DFT results

At the derived from harmonic phonons (r2SCAN+U, with PBEsol+U's Born charges) level, α-FeO(OH) shows a harmonic volumetric heat capacity at 298 K (r2SCAN+U) of 2.95 MJ/(m³·K).
At the derived from harmonic phonons (r2SCAN+U, with PBEsol+U's Born charges) level, LiZnCoF6 in P42nm shows a harmonic volumetric heat capacity at 298 K (r2SCAN+U) of 3.20 MJ/(m³·K).
At the derived from harmonic phonons (r2SCAN+U, with PBEsol+U's Born charges) level, Li3CoF5 in P-1 shows a harmonic volumetric heat capacity at 298 K (r2SCAN+U) of 3.49 MJ/(m³·K).
At the derived from harmonic phonons (r2SCAN+U, with PBEsol+U's Born charges) level, LiNi2O4 in Imma shows a harmonic volumetric heat capacity at 298 K (r2SCAN+U) of 3.06 MJ/(m³·K).
At the derived from harmonic phonons (r2SCAN+U, with PBEsol+U's Born charges) level, Na2CrH2F8 in C2/m shows a harmonic volumetric heat capacity at 298 K (r2SCAN+U) of 2.87 MJ/(m³·K).
According to derived from harmonic phonons (r2SCAN+U, with PBEsol+U's Born charges), Li3CrO2F2 in R-3m has a harmonic volumetric heat capacity at 298 K (r2SCAN+U) of 3.79 MJ/(m³·K).
According to derived from harmonic phonons (r2SCAN+U, with PBE+U's Born charges), CrMoF6 in R-3 has a harmonic volumetric heat capacity at 298 K (r2SCAN+U) of 2.60 MJ/(m³·K).
According to derived from harmonic phonons (r2SCAN+U, with PBE+U's Born charges), LaCrO3 in R-3c has a harmonic volumetric heat capacity at 298 K (r2SCAN+U) of 2.76 MJ/(m³·K).
At the derived from harmonic phonons (r2SCAN+U, with PBEsol+U's Born charges) level, Li3CoMnO5 in C2/m shows a harmonic volumetric heat capacity at 298 K (r2SCAN+U) of 3.61 MJ/(m³·K).
At the derived from harmonic phonons (r2SCAN+U, with PBEsol+U's Born charges) level, ZnFe6O7 in R-3 shows a harmonic volumetric heat capacity at 298 K (r2SCAN+U) of 3.41 MJ/(m³·K).
At the r2SCAN+U level, perovskite YTiO3 in Pnma shows a harmonic volumetric heat capacity at 298 K (r2SCAN+U) of 2.81 MJ/(m³·K).
At the derived from harmonic phonons (r2SCAN+U, with PBE+U's Born charges) level, NiMnO2 in R-3m shows a harmonic volumetric heat capacity at 298 K (r2SCAN+U) of 3.45 MJ/(m³·K).